First-principles data

| formula | symmetry | case | method | remark | isotropic ⁸⁷Sr hyperfine coupling constant [MHz] | ⁸⁷Sr anisotropic hyperfine coupling b (A∥ = a + 2b) [MHz] |
|---|---|---|---|---|---|---|
| polar orthorhombic HfO2 | Pca21 | Sr-Sr pair (Sr_Hf–Sr_Hf), charge -1, spin 1/2, about C1 symmetry, nucleus: Sr with 8 O at 2.31 to 3.12 Å, part of the defect, 3.35 Å from the atom with the most spin | HSE06 hybrid DFT | the electron may be partly the host's own; the isotropic part lacks core polarization | 0.02 | -0.05 |
| w-AlN | - | substitutional Sr on the Al site, charge 0, spin 1/2, about Cs symmetry, nucleus: Sr with 5 N at 2.28 to 2.95 Å, part of the defect, 2.28 Å from the atom with the most spin | PBEsol on HSE06 geometries | the isotropic part lacks core polarization | 17.3 | -16.3 |